Simulation summary

compound & case & functional & remark & result \\
\hline
elementary step *Al(N(CH$_{3}$)$_{2}$)2Cl → *Al(N(CH$_{3}$)$_{2}$)2 + *Cl over the Al-terminated NiAl (100) facet & - & harmonic transition-state theory on r2SCAN+rVV10//rev-vdW-DF2 & the same calculation in rev-vdW-DF2 missed its lab check on barriers & log10 k$_{f}$(200 °C) in s⁻¹ 5.4; log10 k$_{f}$(300 °C) in s⁻¹ 7.0; log10 k$_{f}$(400 °C) in s⁻¹ 8.1; log₁₀(k_−1/s⁻¹), reverse step, per site with θ = 1 for each reacting adsorbate, T = 300 °C 7.9; log10 of the reaction probability per gas-surface collision at 300 °C 0.0 \\
amorphous Si$_{2}$N$_{2}$O terminated with 1.7 NH$_{2}$, 3.4 OH and 3.4 NH groups per nm² & etch step (*NH)2(*O)SiF + HF(g) + NH3(g) → (*NH)2SiF2 + *OH + NH3(g) (HF breaking the Si-O back bond, with NH3 as the proton's relay), reactant geometry at the Si center: r(Si-F) = 1.59 Å, r(Si-O) = 1.64 Å, r(Si-N) = 1.69, 1.71 Å, the 1.64 Å bond dissociates, in-plane cell area 1.18 nm² & r2SCAN+rVV10 & one patch of a glass that a learned potential made; one site of one small amorphous model; the surface is metastable, as it has a lower form & calculated initial thin-slab band gap including surface states 4.44 eV \\